Calculated properties

| compound | space group | method | formation energy [eV per atom] | experiment |
|---|---|---|---|---|
| BaMnSiSe4 | P21/m | r2SCAN+rVV10 | -1.16 | - |
| Cs3NaTi2Cl9 | C2/m | r2SCAN+U+rVV10 | -2.15 | - |
| Cs4TlMn3Br12 | Im-3m | r2SCAN+U+rVV10 | -1.52 | - |
| ZnAl3 | Cmmm | DFT (r2SCAN) | 0.03 | - |
| dithallium selenide | P-3m1 | r2SCAN+rVV10 | -0.41 | Tl2Se (phase not stated): formation enthalpy -94.1 kJ/mol (298.15 K) |
| Mo2PdPt3 | Pmm2 | DFT (r2SCAN) | -0.32 | - |
| Rh6PtGa | C2/m | DFT (r2SCAN) | -0.18 | - |
| HfNbGe | I4/mmm | DFT (r2SCAN) | -0.69 | - |
| Y166 | P6/mmm | DFT (r2SCAN) | -0.19 | - |
| BaNi9P5 | P63/mmc | DFT (r2SCAN) | -0.72 | - |
| Sc3IrIn3Sn2 | P-62m | DFT (r2SCAN) | -0.59 | - |
| Ba3TiP3 | Cmce | r2SCAN+rVV10 | -1.27 | - |
| WMnIr6 | P-6m2 | DFT (r2SCAN) | -0.31 | - |
| CdMnPoO6 | P-31c | DFT (r2SCAN) | -1.27 | - |
| Fe3Ni12Cu | P4/mmm | DFT (r2SCAN) | -0.09 | - |
| Mg4Au2Ga3 | P-1 | DFT (r2SCAN) | -0.29 | - |
| V15Mo | Cmmm | DFT (r2SCAN) | -0.02 | - |
| C10H11NO2S | P-1 | r2SCAN+rVV10 | -0.19 | - |
| BaIn4Sn2 | Cmmm | DFT (r2SCAN) | -0.27 | - |
| Ca2Ni6As5 | I4/mmm | DFT (r2SCAN) | -0.60 | - |
| Ca3ScMg4 | P4/mmm | DFT (r2SCAN) | -0.05 | - |
| Nb2V5Mo5 | C2/m | DFT (r2SCAN) | -0.08 | - |
| BiCmS3 | Pnma | DFT (r2SCAN) | -1.34 | - |
| KLiBiCl5 | C2/c | r2SCAN+rVV10 | -1.72 | - |